A (112̄0)-oriented surface of MgS₂ [R3̄m] (5.9 Å film) was studied in LDA, where its electron affinity equals 4.02 eV. Within MS0, a (001)-oriented surface of orthorhombic calcium metaplumbate (8.5 Å film) is found to have an electron affinity of 5.14 eV. A (100)-oriented surface of ordered Cd₀.₂₅Zn₀.₇₅S [Pmn2₁] (9.6 Å film) was studied in HSE06, where its electron affinity equals 3.37 eV. Within r2SCAN, a sheet of Ge2SeTe (under +0.75% of biaxial strain in its plane) (remark: doubtful) is found to have an electron affinity of 3.57 eV.